DFT results

* Al4GaInSb2As4 (Cm, no. 8): r²SCAN+D3(BJ) (remark: doubtful: it includes the strain energy of another functional's geometry) mixing energy relative to InGaAl4Sb6 and InGaAl4As6 in the Cm structure 25.98 meV per atom
* (001)-oriented Ag4TeO5 surface (I4/m, no. 87), 5.9 Å film: r²SCAN+SOC (remark: doubtful: the gap is so narrow that the bands may be crossed or inverted) calculated direct band gap 0.346 eV